{"formula": "α-germanium(II) telluride", "sg": "R3m, #160", "case": "(11-20) face, 10.4 Å thick", "xc": "DFT-PBEsol", "ionization potential (IP) [eV]": 4.72}
{"formula": "Si2GeO6", "sg": "C2, #5", "xc": "DFT (LDA)", "remark": "doubtful: it includes the strain energy of another functional's geometry", "SiO2–GeO2 mixing energy (P3221 endmembers as reference) [meV/atom]": 10.15}
{"formula": "B2Si13Sn15", "sg": "Cm, #8", "case": "near configuration", "xc": "PET-MAD-S 1.6 (machine-learned potential)", "E_int of the pair (< 0 for attraction) [eV]": 0.092}
{"formula": "CuScW2O8", "sg": "C2/c, #15", "xc": "DFT-PBEsol", "density ρ [g/cm³]": 7.413, "mean distance to the closest neighbouring atom [Å]": 1.895, "unit-cell parameter a [Å]": 9.487, "cell length b [Å]": 11.51, "lattice parameter c [Å]": 4.957, "angle between the a and c axes of the conventional cell [°]": 91.10}
{"formula": "Cd3Hg2Se2Te3", "sg": "R3m, #160", "xc": "DFT-r2SCAN", "unit-cell parameter a [Å]": 4.534, "lattice parameter c [Å]": 55.39}
{"formula": "germanium (Ge)", "sg": "R-3m, #166", "case": "biaxially strained by +2% in the (111) plane", "xc": "GFN1-xTB (tight binding)", "calculated electronic gap between occupied and empty levels [eV]": 0.000}
{"formula": "scheelite zirconium orthogermanate", "case": "(0 0 1) face, 5.3 Å thick", "xc": "DFT-PBE", "EA [eV]": 3.69}
{"formula": "Al2CS", "sg": "R3m, #160", "case": "(11-20) face, 5.1 Å thick", "xc": "DFT-PBE", "work function Φ [eV]": 3.60}
{"formula": "Ti2CN", "sg": "C2/m", "xc": "DFT-PBEsol", "unit-cell parameter a [Å]": 9.959, "cell length b [Å]": 3.004, "lattice parameter c [Å]": 5.204, "density ρ [g/cm³]": 5.276, "mean distance to the closest neighbouring atom [Å]": 2.116, "angle between the a and c axes of the conventional cell [°]": 100.1}
{"formula": "bcc elemental iron", "case": "(1 1 1) face, 5.7 Å thick", "experimental value": "work function = 4.81 eV (bcc, single crystal, (111) face, photoemission)", "xc": "DFT-PBE", "work function Φ [eV]": 3.95}
{"formula": "Hf4N3", "sg": "R3m", "case": "(11-20) surface, 8.0 Å film", "xc": "DFT-PBE", "specific surface energy [J m-2]": 2.31}
{"formula": "3R-silver indium oxide", "case": "(11-20) face, 6.6 Å thick", "xc": "PET-OMat-S (machine-learned potential)", "specific surface energy [J m-2]": 0.78}
{"formula": "ZnO", "case": "(110) film, about 9 Å thick, with Ni for the outermost Zn", "xc": "HSEsol", "magnetic moment per atom [μB/atom]": 0.33}
{"formula": "alpha-cristobalite germanium(IV) oxide", "sg": "P4_12_12, #92", "case": "(0 0 1) face, 5.5 Å thick", "xc": "SCAN", "remark": "doubtful: it includes the strain energy of another functional's geometry", "specific surface energy [J m-2]": 1.67}
{"formula": "Co2GeSi", "sg": "C2/m", "case": "(100) surface, 11.6 Å film", "xc": "DFT-PBEsol", "work function Φ [eV]": 4.53}
{"formula": "LiNiP", "sg": "P4/nmm, #129", "case": "(1 0 0) face, 3.7 Å thick", "xc": "DFT-PBE", "specific surface energy [J m-2]": 0.84}